With DFT-HSE06, we obtain for S on O's site next to Ti on Hf's site in monoclinic HfO2 (P21/c) (remark: S_O–Ti_Hf(+6) may not be converged; the host may rearrange around S_O–Ti_Hf(+6)) a metastable ε(+6/+5) − E_v of 1.74 eV and a metastable E_c − ε(+6/+5) of 3.94 eV.